Task: estimate the DFT (PBEsol) result for a substitutional Hf impurity at the Zr site in Mn4ZrCaSi4 (P4/mmm) (on 1 of 4 sublattice sites).
Answer: N(E) within ~0.4 eV of EF 0.600 states/eV per atom, spin polarisation in the vicinity of the Fermi level 3.99 %, net μ_spin per cell 29.64 μ_B and maximum site-projected spin moment 1.875 μ_B

Task: estimate the DFT (PBEsol) result for neutral Al on the Nb site (next to 1 C and 3 N) in AlNb3C2N2 (P3m1) (cell size N_atoms = 32).
Answer: N(E) within ~0.4 eV of EF 0.353 states/eV per atom

Q: What does HSE12 give for a substitutional N impurity at the C site in Sc2C (P-3m1) (on 1 of 9 sublattice sites)?
A: The N(E) within ~0.4 eV of EF is 0.500 states/eV per atom.

Task: estimate the DFT (PBEsol) result for a neutral vacancy on the Pt sublattice (next to 3 Al and 6 U) in AlPtU (P-62m) (cell size N_atoms = 27).
Answer: N(E) within ~0.4 eV of EF 1.584 states/eV per atom, spin polarisation in the vicinity of the Fermi level 25.53 %, net μ_spin per cell 8.541 μ_B and maximum site-projected spin moment 1.494 μ_B

Q: What does HSE06 hybrid DFT give for a substitutional Sb impurity at the P site in Ga4NPAs2 (Pmm2) (on 1 of 4 sublattice sites)?
A: The N(E) within ~0.4 eV of EF is 0.022 states/eV per atom.

Task: estimate the HSE06 hybrid DFT result for As substituting for Ru in RuO2 (Pa-3) (1 in 8).
Answer: N(E) within ~0.4 eV of EF 0.340 states/eV per atom

Q: What does rVV10 give for a substitutional Cl impurity at the Te site (site 3 of 6) in MoWSTe3 (Pm) (on 1 of 12 sublattice sites)?
A: The N(E) within ~0.4 eV of EF is 0.358 states/eV per atom.

Q: What does DFT (PBEsol) give for PdNi2Au3Sn6 (P-3m1)?
A: The N(E) within ~0.4 eV of EF is 0.424 states/eV per atom, the Voigt–Reuss–Hill shear modulus is 34.72 GPa, the VRH Young's modulus is 94.32 GPa, the elastic stiffness coefficient c11 is 142.5 GPa, the elastic stiffness coefficient c12 is 98.90 GPa and the elastic stiffness coefficient c13 is 86.05 GPa.

Task: estimate the HSE06 hybrid DFT result for a substitutional Li impurity at the Ga site (site 2 of 2) in SnGa3Ag12 (P4/mmm) (on 1 of 6 sublattice sites) (remark: doubtful: the k-mesh, or the interpolation on it, may be too coarse).
Answer: N(E) within ~0.4 eV of EF 0.291 states/eV per atom

Task: estimate the HSE06 hybrid DFT result for a substitutional Sb impurity at the Te site (site 1 of 2) in InScTe2 (R3m) (on 1 of 14 sublattice sites).
Answer: N(E) within ~0.4 eV of EF 0.100 states/eV per atom

Q: What does r2SCAN meta-GGA give for a neutral vacancy on the Pt sublattice (site 3 of 4) in SnPt9Mg2 (P4/mmm) (cell size N_atoms = 24)?
A: The N(E) within ~0.4 eV of EF is 0.671 states/eV per atom.

Q: What does MS1 give for As substituting for Ge (site 3 of 4) in GeSiC (P1) (1 in 8)?
A: The N(E) within ~0.4 eV of EF is 0.161 states/eV per atom.

Q: What does DFT (PBEsol) give for a substitutional Ni impurity at the Pt site (site 1 of 2) in Cu3Pt4 (I4/mmm) (on 1 of 20 sublattice sites)?
A: The N(E) within ~0.4 eV of EF is 0.984 states/eV per atom.

Task: estimate the r2SCAN meta-GGA result for Pt3CrY2Si4 (P-4m2).
Answer: N(E) within ~0.4 eV of EF 0.343 states/eV per atom, spin polarisation in the vicinity of the Fermi level -1.45 % and maximum site-projected spin moment 2.870 μ_B

Task: estimate the HSE06 hybrid DFT result for a substitutional Ir impurity at the In site in rock salt InP (Ir doping level: 12.5%).
Answer: N(E) within ~0.4 eV of EF 0.447 states/eV per atom

Task: estimate the mBEEF result for SnAl2LaSi (Cmcm).
Answer: N(E) within ~0.4 eV of EF 0.595 states/eV per atom

Q: What does HSE06 hybrid DFT give for BiSn3Mg4Ba2 (P-4m2)?
A: The N(E) within ~0.4 eV of EF is 0.152 states/eV per atom.

Q: What does HSE06 hybrid DFT give for neutral Ta on the Hf site (next to 4 C and 2 N) in Ta2Hf2C3N (Pmmm) (cell size N_atoms = 32)?
A: The N(E) within ~0.4 eV of EF is 0.212 states/eV per atom.

Task: estimate the HISS result for a neutral vacancy on the Fe sublattice in CuFe2Sc5 (Fmmm) (cell size N_atoms = 32).
Answer: N(E) within ~0.4 eV of EF 0.684 states/eV per atom

Task: estimate the vdW-DF3-opt1 result for Al15Ti8Ge (C2).
Answer: N(E) within ~0.4 eV of EF 0.478 states/eV per atom

Q: What does DFT (PBEsol) give for V2TiHf3Si4Ge2 (Pmm2)?
A: The N(E) within ~0.4 eV of EF is 0.731 states/eV per atom and the highest zone-center phonon frequency of the computed cell is 368.4 cm-1.

Q: What does DFT (PBEsol) give for Pd substituting for Ir in IrRhNi2 (I-4m2) (1 in 9)?
A: The N(E) within ~0.4 eV of EF is 1.390 states/eV per atom.

Task: estimate the r2SCAN meta-GGA result for Zr3NbC2N2 (R-3m).
Answer: N(E) within ~0.4 eV of EF 0.301 states/eV per atom

Q: What does HSE06 hybrid DFT give for Zr7C2N5 (C2/m)?
A: The N(E) within ~0.4 eV of EF is 0.232 states/eV per atom.

Q: What does r2SCAN meta-GGA give for a neutral vacancy on the Ir sublattice in Al4NiRh2Ir (R-3m) (cell size N_atoms = 32)?
A: The N(E) within ~0.4 eV of EF is 0.398 states/eV per atom.

Q: What does DFT (PBEsol) give for a neutral vacancy on the Cu sublattice in SnCuPd2 (P4/mmm) (cell size N_atoms = 32)?
A: The N(E) within ~0.4 eV of EF is 0.371 states/eV per atom.

Task: estimate the r²SCAN+SOC result for Sc5Ir3 (P-1).
Answer: N(E) within ~0.4 eV of EF 0.651 states/eV per atom

Task: estimate the r2SCAN meta-GGA result for a neutral Al interstitial in In2Al (Fddd) (36-atom cell).
Answer: N(E) within ~0.4 eV of EF 0.408 states/eV per atom

Task: estimate the r2SCAN meta-GGA result for a substitutional In impurity at the Al site (site 2 of 4) in Zr2HfAl4C6 (R3m) (on 1 of 16 sublattice sites).
Answer: N(E) within ~0.4 eV of EF 0.132 states/eV per atom

Task: estimate the HSE06 hybrid DFT result for a neutral vacancy on the Ag sublattice (12-fold site) in InCuAg4 (P4/mmm) (cell size N_atoms = 24).
Answer: N(E) within ~0.4 eV of EF 0.267 states/eV per atom

Q: What does r2SCAN meta-GGA give for a substitutional Pd dopant in W (on 1 of 32 sublattice sites)?
A: The N(E) within ~0.4 eV of EF is 0.478 states/eV per atom.

Task: estimate the r²SCAN+rVV10 result for a neutral Hf-on-Mg antisite (site 1 of 3) in Mg5HfAu6 (P-1) (24-atom cell).
Answer: N(E) within ~0.4 eV of EF 0.391 states/eV per atom